Compound, Space group, Case, Method, Remark, Result
Ir3Fe, Pm-3m, "Ga at the Fe position (GaFe), 1/8 substitution", TM, doubtful, density of states within about 0.4 eV of the Fermi level 1.047 states/eV per atom; net spin moment of the cell 20.98 μB; largest spin moment on one atom 2.767 μB
Nb5AsTe2, Pm, long dopant–dopant distance, vdW-DF, -, density of states within about 0.4 eV of the Fermi level 0.686 states/eV per atom
Ni5B3, Fmmm, "Au substituting for Ni (4-fold site), 1 in 20", LDA, -, density of states within about 0.4 eV of the Fermi level 0.520 states/eV per atom
Pd5Se4, P21/c, -, r²SCAN, -, density of states within about 0.4 eV of the Fermi level 0.432 states/eV per atom; shear modulus (Hill average) 30.09 GPa; Young's modulus (Hill average) 82.76 GPa; Poisson's ratio (Hill average) 0.375; longitudinal speed of sound in a polycrystal 4.256 km/s; transverse speed of sound in a polycrystal 1.903 km/s
GaRhMg, P31m, "neutral Ga-site vacancy (VGa), 27-atom supercell", GGA-PBEsol, -, density of states within about 0.4 eV of the Fermi level 0.418 states/eV per atom
Al4Ga4Mg5, P-1, "neutral Mg-site vacancy (VMg) (4-fold site), 26-atom supercell", HSE, -, density of states within about 0.4 eV of the Fermi level 0.368 states/eV per atom
InZnBa, C2/m, "neutral Ba-site vacancy (VBa), 24-atom supercell", HSE, -, density of states within about 0.4 eV of the Fermi level 0.566 states/eV per atom
Zn4MgCa2Ge3, P-4m2, "neutral Mg antisite on the Ca site (MgCa), 30-atom supercell", r2SCAN+D3(BJ), -, density of states within about 0.4 eV of the Fermi level 0.197 states/eV per atom
SnHfS2Te2, Imma, "neutral S antisite on the Sn site (SSn), 24-atom supercell", GGA-PBEsol, -, density of states within about 0.4 eV of the Fermi level 0.309 states/eV per atom
Fe3PtNi4, Pmmm, "neutral Ni vacancy, 32-atom cell", r²SCAN, -, density of states within about 0.4 eV of the Fermi level 0.716 states/eV per atom; spin polarisation near the Fermi level -57.88 %; net spin moment of the cell 48.23 μB; largest spin moment on one atom 3.236 μB
ZrPdIn5, P4/mmm, "neutral In interstitial, 28-atom cell", HSE, -, density of states within about 0.4 eV of the Fermi level 0.417 states/eV per atom
A15 SnTa3, -, -, GGA-PBEsol, -, density of states within about 0.4 eV of the Fermi level 0.974 states/eV per atom
BiCu2Pd9, P4/mmm, -, r2SCAN+D3(BJ), -, density of states within about 0.4 eV of the Fermi level 0.765 states/eV per atom
TaSn3SSe7, Pm, -, HSE06+D3(BJ), -, density of states within about 0.4 eV of the Fermi level 0.130 states/eV per atom
Zn5PtLa6, Cmmm, -, r2SCAN+rVV10, -, density of states within about 0.4 eV of the Fermi level 0.785 states/eV per atom
Cu2AuLa2, P4/mbm, "neutral Au-site vacancy (VAu), 30-atom supercell", r2SCAN+SOC, -, density of states within about 0.4 eV of the Fermi level 0.745 states/eV per atom
ScMgSe2, P-3m1, -, rMS-RPBEl, -, density of states within about 0.4 eV of the Fermi level 0.347 states/eV per atom
MoNbSSe3, Pmm2, "As at the S position (AsS), 1/4 substitution", MS0, -, density of states within about 0.4 eV of the Fermi level 0.494 states/eV per atom
Hf2Zr4CO2, C2/m, -, GGA-PBEsol, -, density of states within about 0.4 eV of the Fermi level 0.795 states/eV per atom; shear modulus (Hill average) 73.66 GPa; Young's modulus (Hill average) 193.7 GPa; highest zone-centre vibration of the computed cell 571.7 cm⁻¹; energy of mixing from Zr6CO2 and Hf6CO2 in the P-31m structure -1.620 meV/atom; Poisson's ratio (Hill average) 0.315
In2Pd3S2, R-3m, "N at the S position (NS), 1/8 substitution", GGA-PBEsol, -, density of states within about 0.4 eV of the Fermi level 0.414 states/eV per atom
InAgCa2, Fm-3m, "Pt at the Ag position (PtAg), 1/8 substitution", r2SCAN+SOC, -, density of states within about 0.4 eV of the Fermi level 0.587 states/eV per atom
Cu3CaSr2O6, C2/m, -, HSE, -, density of states within about 0.4 eV of the Fermi level 0.146 states/eV per atom; highest zone-centre vibration of the computed cell 537.3 cm⁻¹; energy of mixing from SrCuO2 and CaCuO2 in the P4/mmm structure 8.098 meV/atom
AuHf4S8, I-4m2, "neutral Au antisite on the Hf site (AuHf), 26-atom supercell", r²SCAN, -, density of states within about 0.4 eV of the Fermi level 0.147 states/eV per atom
AlCuMg14, P-6m2, -, LDA, -, density of states within about 0.4 eV of the Fermi level 0.356 states/eV per atom